monoclinic HfO2 (P21/c), interstitial Ru, charge +1, spin 1/2, about Ci symmetry, nucleus: Hf with 7 O at 2.07 to 2.26 Å and 1 Ru at 2.52 Å, 2.52 Å from the atom with the most spin, mean of 2 alike by DD-PBE0 on HSE06 geometries (remark: hardly checked against measurements for such a metal; the isotropic part lacks core polarization) => isotropic component of the ¹⁷⁷Hf hyperfine tensor -1.79 MHz, b(¹⁷⁷Hf) in A∥ = a + 2b 0.28 MHz
HfZrO4 (No. 7), La_Hf center, polar orthorhombic phase, Hf and Zr in alternate (001) planes, charge +2, spin 3/2, about C1 symmetry, nucleus: Hf with 7 O at 2.01 to 2.20 Å, 2.19 Å from the atom with the most spin by DD-PBE0 on HSE06 geometries (remark: a lower, rearranged state exists; the defect's images may have set the spin's place; the isotropic part lacks core polarization) => isotropic component of the ¹⁷⁷Hf hyperfine tensor -10.1 MHz, b(¹⁷⁷Hf) in A∥ = a + 2b -0.23 MHz
HfSiO4 (I41/amd), vacancy of O next to interstitial H, charge -2, spin 1/2, about C1 symmetry, nucleus: Hf with 1 H at 1.86 Å and 6 O at 2.20 to 2.64 Å, with the most spin by DD-PBE0 on HSE06 geometries (remark: hardly checked against measurements for such a metal; the orbital term is left out, and may be large; the isotropic part lacks core polarization) => isotropic component of the ¹⁷⁷Hf hyperfine tensor -42.0 MHz, b(¹⁷⁷Hf) in A∥ = a + 2b -9.39 MHz